With PBE0-D3(BJ)/SMD//B3LYP-D4, we obtain for Si-Si bond cleavage in SiH2(OH)-Si(OH)3 (a cluster model of silicon) by HF in aqueous solution (microsolvated by 3 extra waters, 1 mol/L etchant, associative route) (remark: this method missed its lab check; the change with temperature is unreliable) a log10 of the per-bond transition state theory rate in s⁻¹ at 80 °C in 1 M etchant of -2.0.

With PBE0-D3(BJ)/SMD//B3LYP-D4, we obtain for the aqueous cleavage of the Ti-N bond of Ti(OH)3-NHTi(OH)3 (a cluster model of the oxidised surface of a nitride of Ti) by HF2⁻ (3 further explicit waters, etchant at 1 mol/L, a path on which the metal first binds the new group) (remark: this method missed its lab check; the change with temperature is unreliable; the metal has fewer neighbors than in many solids, so may react far more easily than its film; the metal may hold too few waters; ωB97M-V's barriers on metals are below measured ones; forms with a further bridge, which can be much lower, were left out) a log10 of the per-bond transition state theory rate in s⁻¹ at 80 °C in 1 M etchant of 8.2.

Calculations on Si–C bond cleavage in the SiC or SiCO cluster model Si(CH2SiH3)2(OH)-CH2SiH3 by HF2⁻ in aqueous solution (microsolvated by 3 extra waters, 1 mol/L etchant, associative route) with PBE0-D3(BJ)/SMD//B3LYP-D4 (remark: this method missed its lab check; the change with temperature is unreliable) yield a log10 of the per-bond transition state theory rate in s⁻¹ at 80 °C in 1 M etchant of -11.8.

With r2SCAN-D4/SMD//B3LYP-D4, we obtain for the aqueous cleavage of the Si-Si bond of SiH3-SiH3 (a cluster model of silicon) by HCl (3 further explicit waters, etchant at 1 mol/L, its parts already together, direct path with no adduct) (remark: this method missed its lab check; the change with temperature is unreliable) a base-10 logarithm of the per-bond Eyring rate in s⁻¹ at 80 °C and a pre-associated etchant concentration of 1 mol L⁻¹ of -8.2.

With ωB97M-V/C-PCM//B3LYP-D4, we obtain for the HF-facilitated reaction of water with Si(OH)3-Cl that breaks the Si–Cl bond in aqueous solution (direct mechanism with no adduct intermediate, 3 additional explicit waters, etchant concentration 1 mol/L) (remark: this method missed its lab check; the change with temperature is unreliable) a log10 of the per-bond transition state theory rate in s⁻¹ at 80 °C in 1 M etchant of 3.4.

With LC-ωPBE-D3(BJ)/SMD//B3LYP-D4, we obtain for the oxidation of the Si-Si bond in the silicon cluster model SiH2(SiH3)-SiH3 by aqueous H2O2/HCl (+3 explicit H2O, [preassociated etchant] = 1 M, one-step oxidation) (remark: this method missed its lab check; the change with temperature is unreliable) a base-10 logarithm of the per-bond Eyring rate in s⁻¹ at 80 °C and a pre-associated etchant concentration of 1 mol L⁻¹ of -13.0.

Calculations on the aqueous cleavage of the Si-N bond of Si(OH)3-N(SiH3)2 (a cluster model of silicon nitride) by NH2OH (by its O) (microsolvated by 3 extra waters, 1 mol/L etchant, associative route) with r2SCAN-D4/SMD//B3LYP-D4 (remark: this method missed its lab check; the change with temperature is unreliable; ωB97M-V's Si-N barriers are far below those from measured etch rates) yield a log10 of the per-bond transition state theory rate in s⁻¹ at 80 °C in 1 M etchant of 0.9.

With r2SCAN-D4/SMD//B3LYP-D4, we obtain for the aqueous cleavage of the Zr-O bond of ZrF3-OZr(OH)3 (a cluster model of ZrO2) by HF (3 further explicit waters, etchant at 1 mol/L, a path on which the metal first binds the new group) (remark: this method missed its lab check; the change with temperature is unreliable; another path, with a much lower barrier, may be taken instead; the metal has fewer neighbors than in many solids, so may react far more easily than its film; the metal may hold too few waters; ωB97M-V's barriers on metals are below measured ones; forms with a further bridge, which can be much lower, were left out) a log10 of the per-bond transition state theory rate in s⁻¹ at 80 °C in 1 M etchant of 5.2.